DFT results

Q: What does r²SCAN give for YZnAsO (R-3m, no. 166)?
A: The shear modulus G is 54 GPa and the E-modulus is 138 GPa.

Task: estimate the r²SCAN result for Gd₃B₂N₄ (Immm, no. 71).
Answer: shear modulus G 101.9 GPa and E-modulus 254 GPa

Q: What does r²SCAN give for BaZr(BO₃)₂ (R-3, no. 148)?
A: The shear modulus G is 41 GPa and the E-modulus is 108 GPa.

Q: What does r²SCAN give for LiPd2Ga3 (P-3m1)?
A: The shear modulus G is 33 GPa and the E-modulus is 90 GPa.

Task: estimate the r²SCAN result for LiTaTeO6 (R3).
Answer: shear modulus G 109 GPa and E-modulus 253 GPa

Q: What does r²SCAN give for TaVO5 (P4/n)?
A: The shear modulus G is 56.4 GPa and the E-modulus is 125 GPa.

Q: What does r²SCAN+rVV10 give for CaCuF₄ (I4/mcm, no. 140)?
A: The shear modulus G is 39 GPa and the E-modulus is 103 GPa.

Task: estimate the r²SCAN result for NaLi₂TaS₄ (I-42m, no. 121).
Answer: shear modulus G 9.4 GPa and E-modulus 25.4 GPa

Q: What does r²SCAN+rVV10 give for Be2(BO3)F (R32)?
A: The shear modulus G is 53.7 GPa and the E-modulus is 142 GPa.

Task: estimate the r²SCAN result for PuCr₂B₆ (Immm, no. 71).
Answer: shear modulus G 213.8 GPa and E-modulus 496 GPa

Task: estimate the r²SCAN result for Ag₇Sn (Fm-3m, no. 225).
Answer: shear modulus G 27 GPa and E-modulus 75 GPa

Task: estimate the r²SCAN+U result for Sm₂CoAlO₆ (R-3, no. 148).
Answer: shear modulus G 116 GPa and E-modulus 295 GPa

Task: estimate the r²SCAN+rVV10 result for LiAuTe (F-43m, no. 216).
Answer: shear modulus G 20.6 GPa and E-modulus 55.7 GPa

Task: estimate the r²SCAN result for Nb₃GeC (Cmcm, no. 63).
Answer: shear modulus G 111 GPa and E-modulus 284 GPa

Q: What does r²SCAN give for chalcopyrite ZnSiAs₂?
A: The shear modulus G is 49 GPa and the E-modulus is 121 GPa.

Q: What does r²SCAN give for BSb (F-43m)?
A: The shear modulus G is 92 GPa and the E-modulus is 213 GPa.

Q: What does r²SCAN give for Li2ZrF6 (P-31m)?
A: The shear modulus G is 41 GPa and the E-modulus is 103 GPa.

Task: estimate the r²SCAN result for yavapaiite-type BaHf(PO₄)₂.
Answer: shear modulus G 38 GPa and E-modulus 95 GPa

Task: estimate the r²SCAN result for NiGa₅ (I4/mcm, no. 140).
Answer: shear modulus G 53 GPa and E-modulus 133 GPa

Q: What does r²SCAN give for NaBiO₃ (Pnma, no. 62)?
A: The shear modulus G is 69 GPa and the E-modulus is 169 GPa.

Task: estimate the r²SCAN result for BiTaO₄ (Pnna, no. 52).
Answer: shear modulus G 49 GPa and E-modulus 127 GPa

Task: estimate the r²SCAN result for Zn₆SnO₈ (Fm-3m, no. 225).
Answer: shear modulus G 63 GPa and E-modulus 168 GPa

Q: What does r²SCAN give for KBaTiTaO₆ (R3m, no. 160)?
A: The shear modulus G is 51 GPa and the E-modulus is 134 GPa.

Task: estimate the r²SCAN result for pyrite-type ZnO₂.
Answer: shear modulus G 72 GPa and E-modulus 188 GPa

Task: estimate the r²SCAN+rVV10 result for LiCu₅Be(BF₄)F₁₂ (P1, no. 1).
Answer: shear modulus G 26 GPa and E-modulus 68 GPa

Q: What does r²SCAN give for Dy₂Sc₃S₆ (C2/c, no. 15)?
A: The shear modulus G is 55 GPa and the E-modulus is 135 GPa.

Q: What does r²SCAN+U give for Mn₂F₅ (P-1, no. 2)?
A: The shear modulus G is 30 GPa and the E-modulus is 78 GPa.

Q: What does r²SCAN give for KIn₂Sn₂ (I4/mmm, no. 139)?
A: The shear modulus G is 10 GPa and the E-modulus is 27 GPa.

Task: estimate the r²SCAN result for CaPd₂Si₂ (I4/mmm, no. 139).
Answer: shear modulus G 47 GPa and E-modulus 123 GPa

Q: What does r²SCAN give for Al₄SiC₄ (P6₃mc, no. 186)?
A: The shear modulus G is 121.6 GPa and the E-modulus is 292 GPa.

Q: What does r²SCAN give for ThFe2B6 (Immm) (no spin)?
A: The shear modulus G is 195 GPa and the E-modulus is 467 GPa.

Task: estimate the r²SCAN+rVV10 result for NaPH2S4 (P21).
Answer: shear modulus G 5.4 GPa and E-modulus 14.4 GPa